When Mg2Cd4ZnHgTe8 in Imm2 is calculated with DFT (PBE), the D_calc is 5.299 g/cc, the mean nearest-neighbour (NN) spacing is 2.792 Å, the a is 9.249 Å, the b is 9.255 Å, the cell parameter along the c axis is 13.07 Å and the average distance from Zn to its 4 nearest neighbors is 2.719 Å.
When InAl3As4 in P-43m is calculated with DFT (PBE), the D_calc is 4.132 g/cc, the mean nearest-neighbour (NN) spacing is 2.512 Å, the a is 5.839 Å and the average distance from Al to its 4 nearest neighbors is 2.494 Å.